Computed values

| compound | space group | case | theory | bulk modulus B [GPa] |
|---|---|---|---|---|
| HfIrAu | Cmcm | - | DFT (r2SCAN) | 197 |
| Zn3CuO | Pm-3m | on the lattice of Ni3CuO | PET-OMat-S (machine-learned potential) | 218 |
| Sr2BiI | P4/mmm | using the Ca2BiI cell parameters | WC | 53 |
| Ba6Cu5O15 | R32 | - | SevenNet-0 (machine-learned potential) | 86 |
| In3AlNAs3 | P3m1 | - | DFT (PBEsol) | 68 |
| RbInAsH | P6_3mc | - | DFT (PBEsol) | 29 |
| Cu2Pt | P-3m1 | - | DFT (PBEsol) | 207 |
| TiAg8 | I4/mmm | - | SevenNet-0 (machine-learned potential) | 94 |